{"compound": "HfO2", "space_group": "Pca21", "system": "La on Hf's site next to Ta on Hf's site, charge -1, spin 1/2, about C1 symmetry, nucleus: Hf with 7 O at 2.04 to 2.23 Å, 3.5 Å from the atom with the most spin", "method": "DD-PBE0 on HSE06 geometries", "remark": "the electron may be partly the host's own", "net spin on the atom (in its Voronoi cell) [electrons]": 0.005}
{"compound": "cubic BN", "space_group": "F-43m", "system": "vacancy–Be complex (V_N–Be_B), charge +1, spin 1/2, about C3v symmetry, nucleus: N with 4 B at 1.49 to 1.61 Å, 1.49 Å from the atom with the most spin, mean of 3 alike", "method": "HSE06 hybrid DFT", "isotropic ¹⁴N hyperfine coupling a [MHz]": 0.05, "axial ¹⁴N hyperfine coupling b (A∥ = a + 2b) [MHz]": 1.17, "quadrupole coupling eQVzz/h of ¹⁴N [MHz]": -0.48, "field-gradient asymmetry η": 0.39, "net spin on the atom (in its Voronoi cell) [electrons]": 0.017, "net p spin on the atom (in its PAW sphere) [electrons]": 0.009}
{"compound": "single Sn adatom on a WS2 monolayer", "system": "adsorption only, no surface reaction", "method": "r2SCAN+rVV10", "remark": "this method missed its lab check", "binding energy against the free atom (positive if bound) [eV]": 1.01}
{"compound": "first intermediate in the aqueous cleavage of the Ge-N bond of GeF3-NH2 (a cluster model of the oxidised surface of a nitride of Ge) by H3PO4", "system": "3 further explicit waters, etchant at 1 mol/L, associative path; at this point: adduct", "method": "B3LYP-D4/C-PCM", "Ge-N distance (bond to the leaving group) [Å]": 1.982, "Ge-O distance (new bond) [Å]": 1.796, "angle between the new bond and the bond to the leaving group [degrees]": 92}
{"compound": "CH3CH2OH* → CH3CHOH* + H* on Ru(0001) precovered with 9.8 O/nm²", "system": "cell cross-section 1.02 nm^2", "method": "harmonic transition-state theory on RPBE//rev-vdW-DF2", "remark": "the barrier may be too high, as the path starts above the reactants' lowest state; any barrier to entering the layer is left out", "log10 of the reaction probability per collision from the gas (300 °C, if the layer doesn't block it)": -13.4}
{"compound": "β-Ga2O3", "space_group": "C2/m", "system": "Zn on Ga's site next to interstitial Ga, in its lowest form at each charge", "method": "r2SCAN meta-GGA", "remark": "not checked against measurements", "relaxation volume (charge +2, Fermi level at the valence band top) [Å³]": 15.0, "relaxation volume (charge +2, Fermi level at the conduction band bottom) [Å³]": 29.5, "slope of the formation energy with tensile biaxial strain in the (001) plane (charge +2, Fermi level at the valence band top) [meV/%]": -179, "slope of the formation energy with tensile strain under uniaxial stress along [100] (charge +2, Fermi level at the valence band top) [meV/%]": -103}
{"compound": "4H-SiC", "space_group": "P63mc", "system": "interstitial As, 4H polytype, charge +5, no free-carrier scattering, 1e20 defects/cm³, averaged over directions", "method": "PBEsol (partly with r2SCAN force constants) + T-matrix and Boltzmann transport", "remark": "the same calculation in r2SCAN missed its lab check on dopants that give free carriers; the defect's scattering is probably a little low; from a small supercell, whose images affect the defect strongly", "reduction of the lattice thermal conductivity at 300 K [%]": 63, "added thermal resistivity at 300 K [m K/kW]": 4.0}
{"compound": "substitutional F at the O site in a-InGaZnO with In:Ga:Zn = 1:3:2", "system": "O site with Ga–O = 1.85 Å and In–O = 2.09, 2.09 Å before defect formation", "method": "DD-PBE0", "remark": "a learned potential made the glass; not checked against measurements; one site in one model", "Fermi level, counted upwards from the conduction band minimum, at which the ion takes two electrons and parts into a neutral O vacancy and a distant ion (charge +1) [eV]": -0.22}
{"compound": "TiN(111)–Hf0.5Zr0.5O2–TiN(111) sandwich structure with Hf0.5Zr0.5O2 in the orthorhombic phase", "system": "O atom (bonded to 2 Ti at 2.14 to 2.33 Å and 3 Zr at 2.22 to 2.37 Å; 2.4 Å from the defect's centre; 1.5 Å outside the electrode's outer plane that the polarization points towards) at a Ti vacancy (in the electrode's outer plane that the polarization points towards) in a stack", "method": "PBEsol ΔSCF on r2SCAN geometries", "remark": "atoms' shifts narrowly missed their lab check; one small model of the interface; atoms move off their sites; the stack's own moments are left out; the shift's zero is unsure by a few tenths of an eV", "core-level O 1s binding-energy shift (relative to the mean line 3 to 5.5 Å from the metal in the orthorhombic Hf0.5Zr0.5O2 without the defect) [eV]": -0.22, "initial-state part of the O 1s shift (relative to the mean line 3 to 5.5 Å from the metal in the orthorhombic Hf0.5Zr0.5O2 without the defect) [eV]": 0.33, "final-state (screening) part of the O 1s shift (relative to the mean line 3 to 5.5 Å from the metal in the orthorhombic Hf0.5Zr0.5O2 without the defect) [eV]": -0.55}
{"compound": "step in which adsorbed Al(C2H5)2 and adsorbed RuCl4 react to give adsorbed Al(C2H5)2Cl and adsorbed RuCl3 on Al/Ru-terminated RuAl(110)", "method": "rev-vdW-DF2", "remark": "this method missed its lab check", "activation barrier from the separately adsorbed reactants [eV]": 0.51}
{"compound": "amorphous 2:1:2 indium-gallium-zinc oxide", "system": "In atom (bonded to 4 O and 1 H; to 5 O without the defect; 2.16 Å from the defect) at an O vacancy holding one H (charge +1; as H on metal; the missing O was bonded to 1 In, 1 Ga and 1 Zn; nearest metals Ga at 1.7 Å, In at 2.3 Å, Zn at 2.4 Å, In at 3.3 Å and Zn at 3.3 Å)", "method": "r2SCAN meta-GGA", "remark": "not checked against measurements; a learned potential made the glass; without the cell's charged background, about 0.2 eV higher per unit of positive charge; with the core hole its sign may differ", "initial-state In 1s binding-energy shift (relative to its element's mean in the defect-free film) [eV]": 0.52, "initial-state In 1s binding-energy shift (relative to the same atom without the defect) [eV]": 0.73}
{"compound": "HCl-dosed m-WO3(001), initially clean, at an uptake of 5.5 HCl nm⁻²", "system": "1.08 nm^2 surface supercell", "method": "r2SCAN+rVV10", "mean Bader charge (added H bonded to 1 O) [e]": 0.65, "mean H-O bond length (added H bonded to 1 O) [Å]": 1.018}
{"compound": "hexagonal La2O3", "system": "vacancy–Zr complex (V_O–Zr_La), charge 0, spin 1/2, on the O site with 4 La at a mean 2.39 Å, about Cs symmetry, nucleus: Zr with 4 O at 2.06 to 2.24 Å, part of the defect and with the most spin", "method": "r2SCAN on HSE06 geometries", "remark": "hardly checked against measurements for such a metal; this charge is never the stable one; the isotropic part lacks core polarization; in a test radical the isotropic part was over 25% off the all-electron value", "axial ⁹¹Zr hyperfine coupling b (A∥ = a + 2b) [MHz]": -3.87}
{"compound": "reaction Rh(C2H4)2(Cp)* → Rh(C2H4)2* + (Cp)* on Rh(211) precovered with 11.2 H per nm²", "system": "cell cross-section 1.78 nm^2", "method": "harmonic transition-state theory on rev-vdW-DF2", "remark": "this method missed its lab check on clean surfaces' barriers; no saddle, as the path falls straight to the products; may be too fast, as any rise to the separated fragments isn't counted", "log10 of the reaction probability per collision from the gas (300 °C, if the layer doesn't block it)": 0.0}
{"compound": "bare Ir(111) slab", "system": "C atom (bonded to H, 2 C and Ir; one of 5 alike) of intact adsorbed (1,5-cyclooctadiene)(ethylcyclopentadienyl)iridium, surface concentration Γ = 0.63 nm⁻²", "method": "RPBE ΔSCF on r2SCAN+rVV10 geometries", "remark": "not checked against measurements; partly dissociated, with a bond stretched by over 18%", "core-level C 1s binding-energy shift (relative to C bonded to H, 2 C and Ir in gaseous Ir(EtCp)(cod), a mean over 5 such atoms, after adding the adsorbate-free surface's work function) [eV]": -0.63}
{"compound": "the reaction Ni(CH2CHCH2)(Cp)* → Ni(CH2CHCH2)* + (Cp)* on Ni/Si-terminated NiSi(010) (axes b < a < c)", "method": "rev-vdW-DF2", "remark": "this method puts whole depositions too far uphill", "reaction energy (each species adsorbed separately) [eV]": -1.76}